{"formula": "GaAlN2", "sg": "Pmc21, no. 26", "case": "(010) slab", "xc": "DFT-r2SCAN", "ionization potential [eV]": 5.99}
{"formula": "Ta3Pd2", "sg": "I4/mmm, no. 139", "xc": "r2SCAN+rVV10", "plasma frequency along a [eV]": 5.52, "plasma frequency along b [eV]": 5.52, "plasma frequency along c [eV]": 3.14, "highest plasma frequency of any direction [eV]": 5.52}